Al2 B1 Ga1 N4 (space group #6) | GGA-PBEsol | VRH shear modulus G 126.4 GPa | Young's modulus (Voigt–Reuss–Hill average) 318.6 GPa | Poisson's ratio (Voigt–Reuss–Hill average) 0.261 | empirical-model Hv 19.08 GPa | polycrystalline P-wave velocity 9.651 km/s
As4 In5 Sb1 (space group #44) | GGA-PBEsol | atomic volume 29 A^3/atom
Ag1 Ni1 Ti4 (space group #65), cell parameters taken from Ti₄PdAg | EAM (force field) (remark: doubtful: it relaxed to a cell whose proportions differ from the given one's by over 8%; without LO-TO splitting) | highest-frequency Γ mode without LO–TO splitting 263 cm⁻¹
Al1 As2 Ga3 Sb2 (space group #25) | rev-vdW-DF2 | atomic volume 27 A^3/atom